Computed values

[PBEsol] sodium lanthanum selenide NaLaSe2 (#166): static permittivity = 14.6
[HSE06] barium magnesium oxide BaMgO2 (#62): calculated smallest direct gap = 4.881 eV
[SevenNet-l3i5 (machine-learned potential)] Ag2HgSiTe4 (#121): bulk modulus = 36 GPa
[mTASK] GeS2 (I-42d), +3% biaxial strain in the (001) plane: calculated smallest direct gap = 4.120 eV
[rMS-RPBEl] CeTeCl (#129): density of states within about 0.2 eV of the Fermi level = 1.796 states/eV per atom, spin polarisation near the Fermi level = 100 %, largest spin moment on one atom = 0.957 μB
[HSE06] TiCo2Al2 (I4/mmm), at 2 GPa (remark: doubtful: it relaxed to a cell whose proportions differ from the given one's by over 8%): lowest optical phonon at the zone centre (negative if imaginary) = 170.1 cm⁻¹
[r²SCAN] Zr2VWCo2Si4 (#21): net moment = 0.48 μB per atom
[SOGGA] silver mercury indium sulfide AgHg2InS4 (#121), uniaxial strain ε = +1% along [001]: volume = 24.4 Å³ per atom
[LDA] Ni2Au (I4/mmm): density of states within about 0.2 eV of the Fermi level = 1.536 states/eV per atom, mean Fermi velocity = 2.178 10⁵ m/s, spin polarisation near the Fermi level = -72.88 %, largest spin moment on one atom = 0.479 μB
[PBEsol] cadmium indium tin oxide CdIn2SnO6 (#146): energy of formation = -1.55 eV per atom
[HSE06] Sc-Au-Ag compound ScAuAg (#107), uniaxial strain ε = +2% along [110]: calculated band gap = 0.00 eV
[HSE06] zinc cadmium mercury sulfide ZnCdHg2S4 (#82): energy of formation = -0.56 eV per atom
[r2SCAN+rVV10] ZrSn2SSe5 (#156): hole mass (harmonic mean over directions) = 0.302 m_e
[PET-OMat-S (machine-learned potential)] LaAuZnP2 (P3m1): energy of formation = -0.75 eV per atom
[OFR2] Nb-Cu-In compound NbCuIn2 (#123): volume = 17.6 Å³ per atom
[HSE12s] cobalt germanide CoGe2 (#58) (remark: without LO-TO splitting): top optical phonon = 323 cm⁻¹
[ωB97X] sodium copper silver chloride Na2CuAg3Cl6 (#5), -2.4% biaxial strain parallel to (100): calculated band gap = 7.45 eV
[optB88-vdW] gold tungsten sulfide Au2WS4 (#121): hole mass (harmonic mean over directions) = 0.634 m_e
[PBEsol] Cs2Rb3KAt6 (Cm): bulk modulus = 10 GPa
[PBEsol+DMFT] Co-Cu compound CoCu3 (#166), with the lattice vectors of CoPt3: largest lasting moment of a d shell in the paramagnet = 1.758 μB, largest instantaneous moment of a d shell = 1.927 μB
[PBEsol] tantalum molybdenum nitride TaMoN (#129): density of states within about 0.2 eV of the Fermi level = 0.264 states/eV per atom, shear modulus (Hill average) = 184.2 GPa, Young's modulus (Hill average) = 465.6 GPa, elastic constant C11 = 592.6 GPa, elastic constant C12 = 237.4 GPa, elastic constant C13 = 184.7 GPa
[N12] lithium scandium tin oxide LiScSn2O6 (#146), uniaxial strain ε = +2.4% along [0001]: energy relative to the unstrained cell = 3.484 meV/atom, uniaxial stress, positive in tension = 4.463 GPa
[rMS-RPBEl] Y3AgO6 (P2/m): volume = 13.8 Å³ per atom
[PBEsol+D3(BJ)] copper indium gallium sulfide Cu2InGaS4 (#121): hole mass (harmonic mean over directions) = 0.213 m_e